Simulation summary

1. Hg8SeSTe6 [No. 38]: PBE+D3(BJ) calculated band gap 0.00 eV
2. Al2NP [No. 160], (11-20) face, 6.9 Å film: hybrid DFT (HSE06) calculated band gap 2.22 eV
3. PbBi [Fm-3m], (001) surface, 6.4 Å film: DFT-LDA calculated band gap 0.00 eV
4. tetragonal TlS [I4/mcm]: hybrid DFT (HSE06) calculated band gap 1.31 eV [experiment: band gap 0.9 eV]
5. MgSiO3 [No. 12], (001) face, 11.1 Å film: PBE+D3(BJ) calculated band gap 2.44 eV [experiment: bulk MgSiO3 (enstatite, Pbca): band gap 8.8 eV (300 K, normal-incidence specular reflectance)]
6. Al4SbP3 [No. 215]: PBE0@PBE calculated band gap 1.79 eV
7. Zn3S2Se [Imm2], (100) surface, 7.7 Å film: PBE0@PBE calculated band gap 4.20 eV
8. Ge5Si [No. 44], (010) face, 12.1 Å film, hydrogen-capped: DFT (PBE) calculated band gap 0.65 eV